Simulation summary

tetragonal Cl₄Cs₂GeI₂ (I4/mmm), wavelength: 193, thickness: 2000, diameter: 50, bias: 3, gap: HSE06, bands: semilocal, electron mobility: 30
functional: HSE06, with r²SCAN's spin-orbit correction
remark: with an input set by hand
calculated photodiode band gap: 1.57 eV

α-terbium sesquisulfide
functional: HSE06, without spin-orbit coupling
remark: 4f levels left out
calculated photodiode band gap: 1.15 eV

tetragonal CuN₂P (I4̄2d)
functional: HSE06, without spin-orbit coupling
calculated photodiode band gap: 3.29 eV

PbFCl-type lanthanum fluoride selenide (P4/nmm), wavelength: 193, thickness: 2000, diameter: 50, bias: 3, gap: HSE06, bands: semilocal
functional: HSE06, with r²SCAN's spin-orbit correction
calculated photodiode band gap: 1.85 eV

double perovskite La₂MgO₆Sn
functional: HSE06, with r²SCAN's spin-orbit correction
calculated photodiode band gap: 5.78 eV

trigonal MoO₆Sc₂ (P321), wavelength: 248, thickness: 2000, diameter: 50, bias: 3, gap: HSE06, bands: semilocal
functional: HSE06, with r²SCAN's spin-orbit correction
calculated photodiode band gap: 3.65 eV

thortveitite (Sc2Si2O7) (C2/m), wavelength: 193, thickness: 2000, diameter: 50, bias: 3, gap: HSE06, bands: semilocal, electron mobility: 41
functional: HSE06, without spin-orbit coupling
remark: with an input set by hand
calculated photodiode band gap: 6.39 eV

melilite-type strontium zinc silicate
functional: HSE06, with r²SCAN's spin-orbit correction
calculated photodiode band gap: 5.81 eV

cubic cobalt arsenic sulfide (P2₁3)
functional: HSE06, with r²SCAN's spin-orbit correction
calculated photodiode band gap: 1.73 eV

PdTeCl2 (P-1)
functional: HSE06, with r²SCAN's spin-orbit correction
calculated photodiode band gap: 1.73 eV

orthorhombic BaPdS₂ (Cmcm)
functional: HSE06, with r²SCAN's spin-orbit correction
calculated photodiode band gap: 1.31 eV

monoclinic GeNa₂O₄Zn (Pc)
functional: HSE06, with r²SCAN's spin-orbit correction
calculated photodiode band gap: 4.53 eV